1. Bi3LiO4Cl2 (Amm2): DFT (r2SCAN) atomic volume 18 Å³ per atom
2. Zn3Cu2Pt (P-3m1): DFT (r2SCAN) C_abs/V of a small sphere in water (400–700 nm) 31 μm²/μm³, C_abs/V of a small sphere in water (700–1350 nm) 1.1 μm²/μm³
3. AlAuZr (P-6m2): DFT (r2SCAN) width of the photon-energy range with hyperbolic dispersion 0.00 eV, average interband dielectric loss factor ε″ over the 800–2500 nm band 16
4. TlCa2TaO6 (R3): DFT (r2SCAN) theoretical band gap 3.0 eV
5. Cu6Ca2P5 (I4/mmm): DFT (r2SCAN) interband part of Im ε(ω) at a photon energy of 3 eV 12, interband part of Im ε(ω) at a photon energy of 5 eV 8.6
6. NiFeTi2 (P4/mmm): DFT (r2SCAN) wavelength of the dip in reflectivity 540 nm, R at the reflectance dip 48 %
7. AgLiSe (Pmn21): DFT (r2SCAN) formation energy per atom -0.8 eV atom⁻¹
8. EuCmO4 (R-3m): DFT (r2SCAN) nearest-neighbour distance d(Cm–O) 2.21 Å, first-neighbor distance r(Eu–O) 2.38 Å